hexagonal Mg₃BN₃, interstitial Zn (Znᵢ) by r²SCAN (remark: may include the filling of a band) → E_bind (single Zn interstitial) -3.56 eV, intercalation voltage for one added Zn atom -1.78 V
TiTa2C2 (space group C2/c), interstitial Zn by r²SCAN → E_bind (single Zn interstitial) -2.65 eV, intercalation voltage for one added Zn atom -1.32 V, relaxation volume Ω_rel of an interstitial zinc atom 14.1 Å3, change in the cell's net magnetic moment due to a single zinc interstitial 0.00 μB
ordered Hf₀.₂Zr₀.₈N (space group No. 87), interstitial Zn (Znᵢ) by r²SCAN (remark: with one N atom pushed out of its site, with the framework broken) → E_bind (single Zn interstitial) -7.52 eV
Mo2AlC MAX phase (space group P63/mmc), interstitial Zn by r²SCAN → E_bind (single Zn interstitial) -2.04 eV, intercalation voltage for one added Zn atom -1.02 V, relaxation volume Ω_rel of an interstitial zinc atom 11.8 Å3, change in the cell's net magnetic moment due to a single zinc interstitial 0.00 μB
Hf₂CN (space group No. 166), interstitial Zn (Znᵢ) by r²SCAN (remark: with one N atom pushed out of its site, with the framework broken) → E_bind (single Zn interstitial) -7.99 eV
YAl3N4 (space group Cm), interstitial Zn by r²SCAN (remark: with the framework broken) → E_bind (single Zn interstitial) -4.02 eV
Cu₈Si (space group No. 139), interstitial Zn (Znᵢ) by r²SCAN (remark: with one Cu atom pushed out of its site, with the framework broken) → E_bind (single Zn interstitial) -2.18 eV
Pd₅Si (space group No. 12), interstitial Zn (Znᵢ) by PBEsol (remark: with one Pd atom pushed out of its site) → E_bind (single Zn interstitial) -0.66 eV, intercalation voltage for one added Zn atom -0.33 V, relaxation volume Ω_rel of an interstitial zinc atom 20.6 Å3
bixbyite In₂O₃ (space group No. 206), interstitial Zn (Znᵢ) by r²SCAN → E_bind (single Zn interstitial) -2.70 eV, intercalation voltage for one added Zn atom -1.35 V, relaxation volume Ω_rel of an interstitial zinc atom 17.0 Å3, change in the cell's net magnetic moment due to a single zinc interstitial 0.00 μB
YTa3N6 (space group P21/m), interstitial Zn by r²SCAN → E_bind (single Zn interstitial) -1.79 eV, intercalation voltage for one added Zn atom -0.90 V, relaxation volume Ω_rel of an interstitial zinc atom 17.4 Å3, change in the cell's net magnetic moment due to a single zinc interstitial 0.00 μB
LuAM (Lu₄Al₂O₉), interstitial Zn (Znᵢ) by r²SCAN → E_bind (single Zn interstitial) -2.64 eV, intercalation voltage for one added Zn atom -1.32 V, relaxation volume Ω_rel of an interstitial zinc atom 10.9 Å3, change in the cell's net magnetic moment due to a single zinc interstitial 0.00 μB
Sc₂NiAl₈ (space group No. 123), interstitial Zn (Znᵢ) by r²SCAN → E_bind (single Zn interstitial) -1.42 eV, intercalation voltage for one added Zn atom -0.71 V, relaxation volume Ω_rel of an interstitial zinc atom 9.0 Å3, change in the cell's net magnetic moment due to a single zinc interstitial 0.00 μB
Zr₈C₄O₃ (space group No. 12), interstitial Zn (Znᵢ) by r²SCAN → E_bind (single Zn interstitial) -2.26 eV, intercalation voltage for one added Zn atom -1.13 V, relaxation volume Ω_rel of an interstitial zinc atom 13.2 Å3, change in the cell's net magnetic moment due to a single zinc interstitial 0.00 μB
Hf8N5 (space group P-4m2), interstitial Zn by r²SCAN → E_bind (single Zn interstitial) -2.71 eV, intercalation voltage for one added Zn atom -1.35 V, relaxation volume Ω_rel of an interstitial zinc atom 14.1 Å3, change in the cell's net magnetic moment due to a single zinc interstitial 0.00 μB
NdPdP (space group No. 194), interstitial Zn (Znᵢ) by r²SCAN (remark: with the framework broken) → E_bind (single Zn interstitial) -1.92 eV
Ir₂Ge₅ (space group No. 15), interstitial Zn (Znᵢ) by r²SCAN → E_bind (single Zn interstitial) -0.66 eV, intercalation voltage for one added Zn atom -0.33 V, relaxation volume Ω_rel of an interstitial zinc atom 16.2 Å3, change in the cell's net magnetic moment due to a single zinc interstitial 0.00 μB